Computed values

Task: estimate the r²SCAN result for Er₃Co₂Ge₄ (space group C2/m).
Answer: D(EF) 0.46 per eV per atom

Q: What does r²SCAN give for PdAg₄ (space group C2/m)?
A: The D(EF) is 0.26 per eV per atom.